{"compound": "C-type Sc2O3", "system": "zirconium-zirconium pair (ZrSc–ZrSc), charge 0, on the Sc site with 6 O at 2.08 to 2.16 Å", "method": "DFT (r2SCAN)", "net Bader charge of one scandium atom located 4.8 Å from the centre of the defect [e]": 2.07, "net Bader charge of one oxygen atom located 5.1 Å from the centre of the defect [e]": -1.38}